DFT results

compound, symmetry, system, theory, remark, result
Bi0.625Lu0.375VO4, "I4_1/amd, no. 141", statistically disordered mixed crystal, DFT-HSE06, -, E_c(Γ) − E_VBM 4.18 eV
pyrite PtP2, -, Pt vacancy defect, r²SCAN with HSE06 band edges, further charges may be stable, no. of unpaired electrons for defect charge -3 1; no. of unpaired electrons for defect charge -4 0.00
anatase (TiO2), -, Ga at the Ti position, DFT-HSE06, -, E(3+/2+) - E_VBM 0.78 eV; E_CBM - E(3+/2+) 2.89 eV
AuCl, "I4_1/amd, no. 141", Cl vacancy defect, r²SCAN+rVV10 with HSE06 band edges, -, no. of unpaired electrons for defect charge +1 0.00; no. of unpaired electrons for defect charge 0 1; no. of unpaired electrons for defect charge -1 0.00
B2CS, I-42d, Al on C's site, r²SCAN with HSE06 band edges, -, "ZPL energy for hole capture by the -1 charge state 1.39 eV; reorganisation energy λ for hole capture by a centre of charge -1 0.26 eV; ⟨ħω⟩ (h⁺ capture, initial q = -1) 85 meV; lower bound on the electron–phonon coupling strength (Huang–Rhys S) for hole capture at defect charge -1 3.1; classical barrier for nonradiative hole capture in charge state -1 1.23 eV; PL peak position for radiative hole capture by the -1 charge state 1.13 eV"
Ba2YCu2CoO7(011) slab, "Pmmm, no. 47", a half layer of O termination above CuO, DFT-r2SCAN, -, isotropic part of the surface stress tensor (positive for tension) 0.7 N/m
CaF2, "Fm-3m, no. 225", La at the Ca position, DFT-HSE06, -, magnetic moment (q = +1) 0 μB; magnetic moment (q = 0) 1 μB
2H-WS2, "P6_3/mmc, no. 194", Cl at the S position next to N at the S position, DFT-HSE06, -, "binding energy of the complex (Cl_S (q = +1) + N_S (q = -1) -> (Cl_S–N_S) (q = 0), positive means attraction) 0.78 eV"
Ba2H3I, P-3m1, "(0001) surface, ending in half a plane of I over Ba, from the bulk band edges", DFT-HSE06, -, electron affinity 2.43 eV
Pb2Ti3O8, "C2/m, no. 12", "Cr at the Ti position, Wyckoff site 4h, x = 0, y = 0.26, z = 0.5", r²SCAN+rVV10 with HSE06 band edges, -, emission linewidth at room temperature for electron capture by the 0 charge state 0.64 eV
BaAlF5, P212121, "(100) surface, ending in F over F, F and F, from the bulk band edges", DFT-r2SCAN, -, ionization energy 9.43 eV
Mg2Au3Al(130) slab, "Cmmm, no. 65", Au termination above Mg2Al, DFT-r2SCAN, -, work function φ 4.13 eV
KBiO2(001) slab, "C2/c, no. 15", "O termination above KBi, from the bulk band edges", DFT-HSE06, -, ionization energy 4.84 eV
zircon-type CeSiO4, -, O self-interstitial, DFT-HSE06, -, E(2+/+) - E_VBM 0.67 eV; E_CBM - E(2+/+) 2.51 eV; E(+/0) - E_VBM 1.04 eV; E_CBM - E(+/0) 2.14 eV; E(0/2−) - E_VBM 3.07 eV; E_CBM - E(0/2−) 0.11 eV
huntite-type LaSc3(BO3)4(10-11) slab, -, "O termination above O and Sc, from the bulk band edges", DFT-HSE06, -, electron affinity 1.40 eV
SrCu9Sn4(101) slab, "I4/mcm, no. 140", a half layer of Sr termination above Cu, DFT-r2SCAN, -, avg. surface energy γ_s 1.11 J m⁻²; mean tensile surface stress averaged over in-plane directions 0.6 N/m
Li4UO5, "I4/m, no. 87", U vacancy defect, r²SCAN with HSE06 band edges, -, E(−/2−) - E_VBM 2.40 eV; E_CBM - E(−/2−) 1.63 eV; E(2−/3−) - E_VBM 2.69 eV; E_CBM - E(2−/3−) 1.35 eV; E(3−/4−) - E_VBM 3.18 eV; E_CBM - E(3−/4−) 0.85 eV
stibnite Sb2S3, "Pnma, no. 62", "S-on-Sb antisite, Wyckoff site 4c, atomic coordinates 0.03, 0.25, 0.17", r²SCAN+rVV10 with HSE06 band edges, further charges may be stable, E(+/−) - E_VBM 0.58 eV; E_CBM - E(+/−) 1.25 eV
GaSe, "C2/m, no. 12", "I at the Se position, 4i site at (0.04, 0, 0.33), under the growth conditions most favorable for the defect", r²SCAN+rVV10 with HSE06 band edges, further charges may be stable, defect formation enthalpy with the Fermi energy at midgap 1.00 eV
orthorhombic AgF2(001) slab, -, F termination above Ag, DFT-r2SCAN, -, surface energy σ 0.24 J m⁻²
CsCl-type RuAl, -, single vanadium impurity atom, DFT-r2SCAN, it replaces Al; with a chemical potential of -1.42 eV for the replaced atom, heat of solution with respect to the pure elemental solute -1.56 eV
A-site-ordered perovskite CaCu3Ru4O12(211) slab, -, "O termination above CaRu (out of CaCuRu2), O, O and O", DFT-r2SCAN, -, work function φ 4.94 eV
Ca3RuO6(11-20) slab, "R-3, no. 148", "a half layer of O termination above Ca, 2 O, Ca, 2 O, 2 Ru, 2 O, Ca, 2 O, Ca, 2 O and 2 Ca and, on the other side, a half layer of O termination above 2 Ca, 2 O and Ca", DFT-r2SCAN, -, avg. surface energy γ_s 0.95 J m⁻²; mean tensile surface stress averaged over in-plane directions 0.1 N/m
Y5Ge2O12(11-2) slab, "C2/m, no. 12", "O termination above GeO4, O and 5 Y", DFT-r2SCAN, -, isotropic part of the surface stress tensor (positive for tension) 1.8 N/m
α-AlF3(10-14) slab, "R-3c, no. 167", F termination above AlF, DFT-r2SCAN, -, outward shift δz of outer F atoms with respect to mid-slab 0.32 Å
Ag6SiO4(SeO4), "I4_1/amd, no. 141", "C at the O position, 16h position, fractional coordinates 0, 0.06, 0.82, at the chemical potentials of the compound's decomposition products", r²SCAN with HSE06 band edges, -, defect formation enthalpy with the Fermi energy at midgap 9.10 eV
Ti8GeSi7(001) slab, "P-1, no. 2", Ti4GeSi3 termination above Ti4Si4, DFT-r2SCAN, -, isotropic part of the surface stress tensor (positive for tension) 1.4 N/m
β-K2CO3, -, interstitial Li atom, r²SCAN with HSE06 band edges, further charges may be stable, ZPL energy for hole capture by the 0 charge state 4.98 eV; reorganisation energy λ for hole capture by a centre of charge 0 3.08 eV; PL peak position for radiative hole capture by the 0 charge state 1.90 eV; free-to-bound emission linewidth at room temperature (hole capture in charge state 0) 1.24 eV
tetragonal SrTiO3, -, "N at the O position, 4a position with (x, y, z) = (0, 0, 0.25)", r²SCAN with HSE06 band edges, "By its imaginary polar vibration the perfect crystal would distort at 0 K, and these numbers are for the undistorted form", emission linewidth at room temperature for electron capture by the 0 charge state 0.66 eV
orthorhombic CaBi2Ta2O9, -, Bi vacancy defect, r²SCAN with HSE06 band edges, further charges may be stable, E(3+/2+) - E_VBM 0.69 eV; E_CBM - E(3+/2+) 3.56 eV; E(2+/+) - E_VBM 1.11 eV; E_CBM - E(2+/+) 3.14 eV; E(+/3−) - E_VBM 1.44 eV; E_CBM - E(+/3−) 2.81 eV
Ba3Hf2O7, I4/mmm, Nb on Hf's site, r²SCAN with HSE06 band edges, further charges may be stable, no. of unpaired electrons for defect charge +1 0.00; no. of unpaired electrons for defect charge 0 1; no. of unpaired electrons for defect charge -1 2; no. of unpaired electrons for defect charge -2 3
α-Al2O3, "R-3c, no. 167", F at the O position next to Zn at the Al position, DFT-r2SCAN, -, "binding energy of the complex (F_O (q = +1) + Zn_Al (q = 0) -> (F_O–Zn_Al) (q = +1), positive means attraction) 0.37 eV; binding energy of the complex (F_O (q = +1) + Zn_Al (q = -1) -> (F_O–Zn_Al) (q = 0), positive means attraction) 0.86 eV; binding energy of the complex (F_O (q = -1) + Zn_Al (q = -1) -> (F_O–Zn_Al) (q = -2), positive means attraction) 1.00 eV"